Compound	Space group	Functional	Spectral reflectance R(λ) at 450 nm [%]	Spectral reflectance R(λ) at 550 nm [%]	Spectral reflectance R(λ) at 633 nm [%]	Spectral reflectance R(λ) at 650 nm [%]
CaMg2Zn	Cmcm, no. 63	r²SCAN	64	69	75	76
V4AuGeC2	P-6m2, no. 187	r²SCAN	53	53	60	60
Y2CoPtAl4	Amm2	r²SCAN	52	54	54	55
Ce3Tl	Pm-3m, no. 221	r²SCAN	55	61	64	64
ScRhIr2B	P4/mmm, no. 123	r²SCAN	55	49	50	50
Mg4PdCu3	P4/mmm, no. 123	r²SCAN	72	73	73	75
Hf3Ru5B2	P4/mbm	r²SCAN	54	49	46	46
tetragonal Mn2NiGa	-	r²SCAN	53	50	53	53
NiAuGa	C2/m, no. 12	r²SCAN	49	59	65	66
RhZnSn4	I4/mcm	r²SCAN	63	67	64	64
Sr2Zn2Ga	C2/c, no. 15	r²SCAN	53	61	65	66
LaGa2Al6	P4/mmm, no. 123	r²SCAN	76	74	75	75
ScHfPSe	R3m	r²SCAN	32	36	47	49
W2FePt	P4/mmm, no. 123	r²SCAN	60	59	62	62
Ca2Au7Ga	P-4m2	r²SCAN	44	60	67	67
ZrTiSbP	P-3m1, no. 164	r²SCAN	48	46	48	47